DFT results

tetragonal Ti3Mo5 (space group P4/mmm) | PET-MAD-S 1.6 (machine-learned potential) | θD from the mean sound velocity: 346.3 K
trigonal BaTiAs2O8 (space group P-3), +3% biaxial strain in the (0001) plane | DFT (LDA) | calculated bandgap energy: 2.76 eV
orthorhombic Mg2Cd3AuCu2 (space group C222) | DFT-PBEsol | wavenumber of the lowest-lying optical phonon at the Brillouin zone centre (negative if imaginary): 43.15 cm⁻¹
monoclinic RuO2 (space group C2/m), -0.5% biaxial strain in the (001) plane | PBEsol+DMFT | maximum dynamically screened moment of a d shell in the paramagnetic state: 0.662 Bohr magnetons | instantaneous d-shell moment (maximum over sites): 1.730 Bohr magnetons | quasiparticle mass enhancement: 1.609
karelianite (V2O3), +3% uniaxial strain along [11-20], other dimensions held | DFT (r2SCAN) | density of states within about 0.2 eV of the Fermi energy: 0.493 states/eV per atom | spin polarisation in the vicinity of the Fermi level: 100 % | maximum spin magnetic moment on a single atom: 1.911 Bohr magnetons | strain energy Es: 6.858 meV atom⁻¹ | tension-positive uniaxial stress: 8.167 GPa [measured: unstrained V2O3 (R-3c): ordered moment 1.2 μB (for V)]
tetragonal NiAu8 (space group I4/mmm), -2% uniaxial strain along [100] | DFT (r2SCAN) | density of states within about 0.2 eV of the Fermi energy: 0.350 states/eV per atom | strain energy Es: 1.367 meV atom⁻¹ | tension-positive uniaxial stress: -1.261 GPa
rhombohedral IrInF6 (space group R-3m) | DFT (r2SCAN) | c11: 9.56 GPa | c12: 3.56 GPa | c13: 11.42 GPa | c33: 192.2 GPa | c44: 4.76 GPa
cubic Y2Ni2O7 (space group Fd-3m) | BEEF-vdW | E_form: -2.07 eV/atom
tetragonal HfFeAl5 (space group P4/mmm), at 5 GPa | DFT (r2SCAN) | density of states within about 0.2 eV of the Fermi energy: 0.354 states/eV per atom
trigonal RuCo2NiAl2 (space group P3m1) | DFT (LDA) (remark: doubtful) | bulk modulus B: 227 GPa
tetragonal La2Ni4AuSi3 (space group P-4m2) | DFT-PBEsol | E_form: -0.70 eV/atom
tetragonal CaZrN2 (space group I41/amd) | DFT-PBEsol | average volume per atom: 12.9 Å3/atom
MnPtNi2 (space group P4/mmm) | DFT (LDA) | E_form: -0.14 eV/atom
CoNi4Ag3 (space group P4mm), +3% biaxial strain in the (100) plane, other dimensions held | MACE-MPA-0 (machine-learned potential) | strain energy Es: 18.93 meV atom⁻¹ | avg. in-plane stress (+ = tension): 6.664 GPa
tetragonal CdSc2Zr (space group P4/mmm) | DFT-PBEsol | average volume per atom: 21.8 Å3/atom
monoclinic CuWS4 (space group P2/c), at 4 GPa | HISS+SOC | calculated bandgap energy: 0.00 eV
trigonal Cs2YScSe4 (space group P-3m1) | DFT-PBEsol | hole effective mass mh* harmonically averaged over directions: 0.507 mₑ | Voigt–Reuss–Hill shear modulus: 23.59 GPa | E_VRH: 59.17 GPa | c11: 67.01 GPa | c12: 24.87 GPa
hexagonal Co5Al (space group P-62m) | DFT-PBEsol | c13: 119.4 GPa | c33: 391.6 GPa | c44: 73.08 GPa | maximum spin magnetic moment on a single atom: 1.383 Bohr magnetons | MCA energy (positive for easy-axis anisotropy): 0.002 meV atom⁻¹ | K_MCA (> 0 for an easy axis): 0.034 MJ/m³
trigonal Ti9In2GaN3 (space group P-3m1) | DFT-PBEsol | R(589 nm): 55.21 % | optical constant n at 589 nm: 4.650 | extinction coefficient at 589 nm: 3.100 | optical constant n at 193 nm: 1.181 | extinction coefficient at 193 nm: 2.373
rhombohedral Nb3Ta2Mo2 (space group R-3m), on the lattice of Nb3Ru2Mo2 | DFT (r2SCAN) | bulk modulus B: 279 GPa
L12 Pt3Ag (space group Pm-3m) | WC | mean carrier speed at the Fermi energy: 4.204 10⁵ m/s
cubic Rb2PdH6 (space group Fm-3m), +0.5% biaxial strain in the (001) plane | mBJ (remark: doubtful) | hole effective mass mh* harmonically averaged over directions: 4.544 mₑ
cubic Sc2Hg3Sb4 (space group P-43m), +1.2% uniaxial strain along [110] | hybrid DFT (HSE06) | calculated min. direct gap: 1.075 eV
tetragonal Zr2NbSb (space group P4/mmm) | MS-B86bl | density of states within about 0.2 eV of the Fermi energy: 0.607 states/eV per atom | mean carrier speed at the Fermi energy: 4.066 10⁵ m/s
rhombohedral InAlS3 (space group R3c), +2% biaxial strain in the (0001) plane, other dimensions held | GW (G0W0 from PBE) | calculated bandgap energy: 2.17 eV
Ca2CrTaO6 (space group C2/m) | MACE-MPA-0+D3(BJ) (machine-learned potential) | bulk modulus B: 176 GPa
BaRh3Cu2 (space group P6/mmm) | hybrid DFT (HSE06) | bulk modulus B: 121 GPa
hexagonal MnGa2Al6 (space group P-62m) | WC (remark: doubtful) | density of states within about 0.2 eV of the Fermi energy: 0.339 states/eV per atom
cubic CrSn12 (space group Im-3) | PBEsol+DMFT | calculated bandgap energy: 0.00 eV
Bi2S3 (space group P31c), +0.8% biaxial strain in the (0001) plane | PET-OMAD-S (machine-learned potential) | strain energy Es: 0.607 meV atom⁻¹ | avg. in-plane stress (+ = tension): 0.480 GPa
rhombohedral Ba2PtNi3 (space group R-3m) | hybrid DFT (HSE06) (remark: without LO-TO splitting) | highest-frequency Γ mode without LO–TO splitting: 168 cm⁻¹
orthorhombic Mg3YLu2Ir2Au (space group Amm2) | vdW-DF-C09 (remark: doubtful: it includes the strain energy of another functional's geometry) | E_form: -0.66 eV/atom